Computed values

DFT (r2SCAN) predicts that tetragonal LaMgSi2 (No. 141) has a 5d-projected local density of states at the Fermi level per eV per lanthanum atom of 0.31, a 4f-projected local density of states at the Fermi level per eV per lanthanum atom of 0.084 and a 3p-projected local density of states at the Fermi level per eV per silicon atom of 0.16.
DFT (r2SCAN) gives rhombohedral Al4AuGdGe2 (No. 166) a Gd 5d electron count per atom (filled states) of 2.1, a centre of gravity of the occupied Gd 5d states with respect to the Fermi energy of -3.09 eV, a Gd 4f electron count per atom (filled states) of 7.1, a centre of gravity of the occupied Gd 4f states with respect to the Fermi energy of -6.01 eV, an Au 5d electron count per atom (filled states) of 9.5 and a centre of gravity of the occupied Au 5d states with respect to the Fermi energy of -6.91 eV.
DFT (r2SCAN) gives cubic Hf6SbSn (No. 200) a minimum Hf–Hf interatomic distance of 2.77 Å, a NN Hf–Sb separation of 3.11 Å and a NN Hf–Sn separation of 3.11 Å.
DFT (r2SCAN) predicts that B2 osmium monosilicide has an absorption cross section per unit volume of a small sphere in water from 400 to 700 nm of 5.9 μm²/μm³ and an absorption cross section per unit volume of a small sphere in water from 700 to 1350 nm of 14 μm²/μm³.
DFT (r2SCAN) gives tetragonal BPdRh2Sc (No. 123) a N(E_F) of 0.040 per eV per atom.
r²SCAN+rVV10 gives NbOBr2Cl (C2) an atomic volume of 25 Å³ per atom.
hybrid DFT (HSE06) gives monoclinic Co2MgO8V2 (No. 6) a largest unsigned sphere-projected magnetic moment among cobalt sites of 2.60 μB.
DFT (r2SCAN) gives Ti6NiC4 (Cmcm) a 3d-projected local density of states at the Fermi level per eV per titanium atom of 0.41, a 3d-projected local density of states at the Fermi level per eV per nickel atom of 0.34 and a 2p-projected local density of states at the Fermi level per eV per carbon atom of 0.061.
DFT (r2SCAN) predicts that monoclinic AuBa8PdPt2 (No. 10) has a shear modulus G of 8.9 GPa, a modulus of elasticity of 23.4 GPa, a Poisson's coefficient ν of 0.32, a ρ of 5.47 g/cm³, a bulk modulus of elasticity of 21.4 GPa and a universal anisotropy index (5G_V/G_R + K_V/K_R − 6) of 0.86.
r²SCAN shifted to the HSE06 gap predicts that rhombohedral Ge3Ir2Te3 (No. 148) has a n_∞ of 3.85, an ε_inf of 14.8, a refractive index at 589 nm of 4.71, a birefringence in the long-wavelength limit of 0.001, a 589 nm birefringence of 0.004 and an E_onset (direct absorption, α = 1/μm) of 1.34 eV.
DFT (r2SCAN) predicts that hexagonal Ge3La5S (No. 193) has an E_form of -1.2 eV/atom.
DFT (r2SCAN) gives RuIrZnGe (F-43m) an atomic volume of 13 Å³ per atom.
DFT (r2SCAN) predicts that monoclinic Br6Li5Na (No. 12) has an energy separation ΔE to the next valence band of 0.00 eV.
DFT (r2SCAN) predicts that monoclinic Pd2Sc2Zn3 (No. 12) has a CIE 1976 lightness of 79, an a* value of 0.00, a CIELAB b* of 9 and a metric chroma C*_ab of 9.
DFT (r2SCAN) predicts that orthorhombic CoPZr (No. 62) has an interband ε_2 at 0.5 eV of 30, an interband ε_2 at 0.75 eV of 24, an interband ε_2 at 1 eV of 33, an interband ε_2 at 1.25 eV of 35, an interband ε_2 at 1.5 eV of 32 and an interband ε_2 at 2 eV of 23.
DFT (r2SCAN) predicts that monoclinic CeN3TaZr (No. 11) has an absorption cross section per unit volume of a small sphere in water from 400 to 700 nm of 19 μm²/μm³ and an absorption cross section per unit volume of a small sphere in water from 700 to 1350 nm of 6.5 μm²/μm³.